According to r²SCAN with a full core hole, an O atom (neighbours Ga at 1.88 Å (which has 4 O), In at 2.18 Å (6 O), In at 2.26 Å (5 O), In at 2.29 Å (5 O); 2.72 Å from the defect) at an O vacancy (charge 0; the missing O was bonded to 2 In and 2 Zn; nearest metals Zn at 1.5 Å, Zn at 1.9 Å, In at 1.9 Å, In at 2.4 Å and Ga at 3.5 Å) in amorphous InGaZnO4 (cooled at 270 K/ps) (1 eV broadening, energy scale calibrated to ZnO's measured peak) (remark: not checked against measurements; a learned potential made the glass) has a peak cross-section of the O K-edge absorption (1st of 2 peaks) of 1.05 Mb and a peak cross-section of the O K-edge absorption (2nd of 2 peaks) of 1.09 Mb.